- bixbyite indium oxide [Ia-3], native O interstitial, defect charge +1, electron spin 1/2, point symmetry ~C1: PBEsol on HSE06 geometries sum of In atomic spin populations 0.00 electrons, sum of O atomic spin populations 1.00 electrons
- zinc blende indium phosphide, P-site O, spin-1/2 center with charge 0 and near-Td symmetry: HSE06 sum of In atomic spin populations 0.50 electrons, sum of O atomic spin populations 0.09 electrons, sum of P atomic spin populations 0.41 electrons